DFT results

Within DFT (PBEsol), β-LiAl (Fd-3m) is found to have a volume per atom of 15.9 Å^3/atom.